Compound	Symmetry	Case	Functional	Remark	Magnetic moment [μB/atom]
BaCoSi	P4/nmm, No. 129	-	GGA-PBEsol	-	0.0
FeNi8Pt2	-	thin film exposing the (100) face, approximately 12 Å thick, indexed in the ordered unit cell, with Pd on the outermost Pt sites	r²SCAN	-	0.9
BaSr2CrF8	P-1	(110) surface, 7.1 Å film	r²SCAN	-	0.3
CF2Ho2	P-3m1, No. 164	-	GGA-PBEsol	-	1.6
Ni4O5Zn	-	thin film exposing the (001) face, thickness ≈ 7 Å, indexed as {110} in the underlying cubic cell, Co substituted for the outermost Ni	TM	-	1.0
Br6CrCs2Li	P-3m1, No. 164	(10-10) facet, 6.4 Å thick film	r²SCAN	-	0.3
Ag2AsMn2S6	C2/m, No. 12	(110) facet, 10.1 Å thick film	LDA	not the ground state	0.5
Mn6Fe3Co2Ge	Cmmm	-	GGA-PBEsol	-	1.8
Zr2TiAl	Fm-3m	(110) surface, 9.5 Å film	r²SCAN	-	0.4
Co4IrNi3	P3m1, No. 156	(11-20) facet, 3.8 Å thick film	HSE12s	doubtful: the cells may be in different spin or electronic states, so their differences needn't come from the stated change	1.5
Ca4HgMnO6	C2/m, No. 12	-	LDA	-	0.4
CoNi4Pt2	C2/m, No. 12	(110) facet, 10.0 Å thick film	HISS	-	0.9